{"formula": "Ta₃W₅C₃N₅", "sg": "Pm", "xc": "HISS", "electronic DOS in a window of about ±0.4 eV centered on the Fermi energy [states/eV per atom]": 0.324}
{"formula": "RuAlO₄", "sg": "P2₁/c", "case": "S-on-O substitution (SO) (next to 2 Al and 1 Ru), 1 in 24", "xc": "r2SCAN+D3(BJ)-ATM", "remark": "doubtful: the cells may be in different spin or electronic states, so their differences needn't come from the stated change", "electronic DOS in a window of about ±0.4 eV centered on the Fermi energy [states/eV per atom]": 0.238, "spin polarisation near the Fermi level [%]": -13.15, "M_tot per cell [μB]": 11.98, "largest single-site spin moment (m_max) [μB]": 1.647}